DFT results

PET-OMAD-S (machine-learned potential) predicts that a (1 0 0)-oriented surface of ScRhCu$_{2}$ (I4/mmm) (5.5 Å thick layer) has a surface energy σ of 2.0 J m⁻².
DFT (PBEsol) gives a neutral Zr vacancy in Ra2ZrO4 (I4/mmm) (35-atom cell, from the pure elements) a formation energy of 15.5 eV.
HSE06 hybrid DFT predicts that the (010) surface of Sc6Au5Ag (Cmmm) (21.5 Å film) has a work function φ of 3.7 eV.
r²SCAN+SOC gives LaPt$_{2}$Zn$_{4}$ (P4$_{2}$/mnm) a density of states within about 0.4 eV of the Fermi energy of 0.366 states/eV per atom.